TM run on ordered Ga₀.₂₅Al₀.₇₅P₀.₅As₀.₅ (#38), at 2 GPa finished: volume = 20.9 Å³/atom
PBEsol run on lutetium orthotantalate (#13), +2.4% uniaxial strain along [010], other dimensions held finished: energy relative to the unstrained cell = 2.742 meV/atom, uniaxial stress, positive in tension = 2.805 GPa
PBEsol+DMFT run on Pb₂AuNi (#164), -2.4% biaxial strain in the (10-10) plane finished: largest lasting moment of a d shell in the paramagnet = 0.098 μB, largest instantaneous moment of a d shell = 0.971 μB, mass enhancement of the quasiparticles = 1.201
r²SCAN run on Ag₄AuCu (#12) finished: density of states within about 0.4 eV of the Fermi level = 0.251 states/eV per atom, highest zone-centre vibration of the computed cell = 180.1 cm⁻¹
PBEsol run on TaSbV₂O₁₀ (#38) finished: hole mass (harmonic mean over directions) = 1.843 m_e
HSE12s run on CsRb4I2Cl3 (Immm) finished: volume = 43.8 Å³/atom
r²SCAN run on FeHf₄ (#87), at 6 GPa finished: net moment = 0.07 μB/atom
PBEsol run on ordered In₀.₂₅Al₀.₇₅P₀.₅As₀.₅ (#115), +1% uniaxial strain along [110] finished: energy relative to the unstrained cell = 0.502 meV/atom, uniaxial stress, positive in tension = 0.725 GPa
PBEsol run on Pd₂HfSr (#123) (remark: without LO-TO splitting) finished: top optical phonon = 162 cm-1
r2SCAN+rVV10 run on TiMnTe4 (P-3m1) (remark: without LO-TO splitting) finished: top optical phonon = 271 cm-1
HSE06+D3(BJ) run on ordered GaBr₀.₂₅Cl₀.₇₅ (#8) (remark: doubtful: it relaxed to a cell whose proportions differ from the given one's by over 8%) finished: volume = 25.9 Å³/atom
optB88-vdW run on AlZn₂AgS₄ (#121) (remark: doubtful: it includes the strain energy of another functional's geometry) finished: energy of formation = -0.94 eV/atom
HSE06 run on ordered Si₀.₅Sn₀.₅ (#186), +2% biaxial strain in the (0001) plane finished: lowest optical phonon at the zone centre (negative if imaginary) = 30.98 cm⁻¹
AM05 run on ordered Sn₀.₂₅Si₀.₂₅Ge₀.₅ (#160), +1.5% biaxial strain in the (0001) plane finished: volume = 25.9 Å³/atom
HSE06 run on elpasolite cesium lithium lanthanum chloride (#225) finished: energy of formation = -2.29 eV/atom
PET-OMAD-S (machine-learned potential) run on Cu2HgBrCl2I (P1) finished: transverse speed of sound in a polycrystal = 1.180 km/s, elastic Debye temperature = 132.2 K